## rhombohedral CaInSbSe (R3m)
SevenNet-l3i5 (machine-learned potential) results
lowest zone-center optical phonon frequency (negative if imaginary): 30.49 cm-1

## tetragonal YTaO4 (P-4m2), 10 GPa
r²SCAN results
lowest zone-center optical phonon frequency (negative if imaginary): -150.1 cm-1

## hexagonal CaNi2Ga (P63/mmc)
GGA-PBEsol results
lowest zone-center optical phonon frequency (negative if imaginary): 45.97 cm-1

## monoclinic C3H3ClN2O3 (P21/m)
rVV10 results
lowest zone-center optical phonon frequency (negative if imaginary): 35.46 cm-1

## Si2GeSn (Pmm2)
LDA results
lowest zone-center optical phonon frequency (negative if imaginary): 71.68 cm-1

## orthorhombic C2N2Se3 (Pnma)
r2SCAN+D3(BJ) results
lowest zone-center optical phonon frequency (negative if imaginary): 29.84 cm-1

## Ta6FeP2 (P-62m)
GGA-PBEsol results
lowest zone-center optical phonon frequency (negative if imaginary): 41.84 cm-1

## orthorhombic ZrAuSb (Pnma)
r²SCAN results
lowest zone-center optical phonon frequency (negative if imaginary): 35.12 cm-1